Computed values

Calculations on NbSi (P213) with DFT-HSE06 yield a N(E) within ~0.2 eV of E$_{F}$ of 0.306 states/eV per atom.
Calculations on Sr$_{2}$P (strontium phosphide) (R$\bar{3}$m, No. 166) with r²SCAN+rVV10 yield a N(E) within ~0.2 eV of E$_{F}$ of 0.462 states/eV per atom and a Fermi-surface average of v$_{F}$ of 3.813 10⁵ m/s.
With DFT-r2SCAN, we obtain for the (001) surface of MoGe2O6 (C2/c) (7.9 Å film) a N(E) within ~0.2 eV of E$_{F}$ of 0.185 states/eV per atom, a spin polarisation in the vicinity of the Fermi level of 100 % and a largest on-site spin moment of 0.569 μB.
With DFT-PBEsol, we obtain for the Co-Ni-Cu compound CoNiCu$_{2}$ (R3m, No. 160) a N(E) within ~0.2 eV of E$_{F}$ of 0.907 states/eV per atom, a Fermi-surface average of v$_{F}$ of 3.290 10⁵ m/s, a spin polarisation in the vicinity of the Fermi level of -62.41 %, an arithmetic mean of the Voigt and Reuss shear moduli of 81.66 GPa, an E$_{VRH}$ of 215.0 GPa and an elastic stiffness coefficient c$_{11}$ of 337.4 GPa.
Calculations on the (100) surface plane of WSi (tungsten silicide) (P4/nmm, No. 129) (11.0 Å film) with DFT-PBEsol yield a N(E) within ~0.2 eV of E$_{F}$ of 0.508 states/eV per atom.
With v2-sregTM, we obtain for AsP (P3m1) a N(E) within ~0.2 eV of E$_{F}$ of 0.133 states/eV per atom.
Calculations on a slab model of the (10$\bar{1}$1) surface of Pt-Ag compound PtAg (about 9 Å thick ({20-21} on the underlying hexagonal axes), with Zn for the outermost Ag) with DFT-HSE06 yield a N(E) within ~0.2 eV of E$_{F}$ of 0.466 states/eV per atom.
Calculations on a slab model of the (0001) surface of elemental iron (Fe) (about 8 Å thick, with Ni for the outermost Fe) with LDA+SOC yield a N(E) within ~0.2 eV of E$_{F}$ of 1.223 states/eV per atom, a largest on-site spin moment of 2.060 μB and a largest magnitude of the atomic orbital moment μ$_{L}$ of 0.050 μB.
With DFT-r2SCAN, we obtain for a (11-20) film of LaY4Al2 (about 8 Å thick (on the ordered crystal's own axes), with Ga for the outermost Al) a N(E) within ~0.2 eV of E$_{F}$ of 1.196 states/eV per atom.
Calculations on the (11$\bar{2}$0) surface plane of Ba-Ca-Ir-Ga compound BaCaIrGa (R3m, No. 160) (4.3 Å film) with DFT (LDA) yield a N(E) within ~0.2 eV of E$_{F}$ of 0.677 states/eV per atom.
Calculations on the Ru-Pt compound RuPt$_{8}$ (I4/mmm, No. 139) with DFT-PBEsol yield a N(E) within ~0.2 eV of E$_{F}$ of 1.793 states/eV per atom, an arithmetic mean of the Voigt and Reuss shear moduli of 88.61 GPa, an E$_{VRH}$ of 241.6 GPa, an elastic stiffness coefficient c$_{11}$ of 412.8 GPa, an elastic stiffness coefficient c$_{12}$ of 218.8 GPa and an elastic stiffness coefficient c$_{13}$ of 248.8 GPa.
Calculations on a (112̄0)-oriented surface of Ti₂PtAgAl₂ (P6̄m2, hexagonal) (6.6 Å thick film) with DFT-r2SCAN yield a N(E) within ~0.2 eV of E$_{F}$ of 0.954 states/eV per atom.
With DFT (LDA), we obtain for Pu2Pd2In (P4/mbm) (remark: not the ground state) a N(E) within ~0.2 eV of E$_{F}$ of 3.627 states/eV per atom, a spin polarisation in the vicinity of the Fermi level of 83.00 % and a largest on-site spin moment of 4.805 μB.
Calculations on ZrNiSi (zirconium nickel silicide) (P6$_{3}$mc, No. 186) with HSE12s yield a N(E) within ~0.2 eV of E$_{F}$ of 0.211 states/eV per atom.
With DFT-PBEsol, we obtain for the (010) surface plane of Nb-W-Mo compound NbW$_{4}$Mo (Amm2, No. 38) (7.9 Å film) a N(E) within ~0.2 eV of E$_{F}$ of 0.816 states/eV per atom.
With DFT-PBEsol, we obtain for the (100) surface of SrInN (P4/nmm) (7.7 Å film) (remark: doubtful) a N(E) within ~0.2 eV of E$_{F}$ of 0.278 states/eV per atom.